formula  method  remark  result
Fm-3m Co(111) on Cmcm NiB(010)  r²SCAN+rVV10  -  work of separation 3.48 J/m²; shortest distance across 1.99 Å; contact potential 0.0795 eV
I4/mmm In(110) on F-43m GaP(100)  r²SCAN+rVV10  this method failed a lab check: work of separation  work of separation 1.42 J/m²
ZnAl2S4(110)/cubic CdS(110)  r²SCAN+rVV10  -  work of separation 0.562 J/m²; shortest distance across 2.25 Å; interface dipole -0.0482 eV
Ca2SnO4(010)/hexagonal BN(0001)  r²SCAN+rVV10  -  work of separation 0.691 J/m²; shortest distance across 1.53 Å; interface dipole -1.54 eV